* amorphous InGaZnO4 quenched at 270 K/ps, quenched sample no. 5, free of defects: r2SCAN ΔSCF (remark: such values missed their lab check; a learned potential made the glass) change in mean BE(O 1s) − mean BE(In 3d) vs. crystalline In2O3 0.07 eV, shift of the average ΔBE (O 1s − Ga 2p) from its value in crystalline β-Ga2O3 -0.35 eV, change in mean BE(O 1s) − mean BE(Zn 2p) vs. crystalline ZnO -0.31 eV
* SiO2 (amorphous, OH surface density 4.1/nm²), etch step (*O)2SiF2 + Cl2(g) → (*O)SiClF2 + *OCl (Cl2 breaking the Si-O back bond; once the site has reacted with 1 HF), attack on the 1.61 Å bond of the Si with pre-reaction bonds to F (1.57, 1.58 Å) and O (1.61, 1.61 Å), in a cell of 1.45 nm²: transition-state theory on r2SCAN+rVV10 (remark: this method missed its lab check on barriers; a lower path may exist; one patch of a glass that a learned potential made; one site of one small amorphous model; the surface is metastable, as it has a lower form) base-10 logarithm of the reaction rate in s⁻¹ per unoccupied site, starting from the gaseous reactant at 1 Torr and 25 °C -40.2, base-10 logarithm of the reaction rate in s⁻¹ per unoccupied site, starting from the gaseous reactant at 1 Torr and 250 °C -22.1, base-10 logarithm of the reaction rate in s⁻¹ per unoccupied site, starting from the gaseous reactant at 1 Torr and 600 °C -12.3, log10 k (k in s⁻¹, reaction from the adsorbed state, 25 °C) -36.0, log10 k (k in s⁻¹, reaction from the adsorbed state, 250 °C) -15.6, log10 k (k in s⁻¹, reaction from the adsorbed state, 600 °C) -4.8